Calculated properties

r2SCAN+rVV10 gives a rhombohedral Sb(0001)/cubic BP(111)B stack a shortest distance across of 2.69 Å and an interface dipole of -1.86 eV.
r2SCAN+rVV10 with HSE06 band edges predicts that P2/c YTaO4(001) on P63/mmc WS2(0001) has a valence offset (film less substrate) of -3.21 eV and a conduction offset (film less substrate) of 0.916 eV.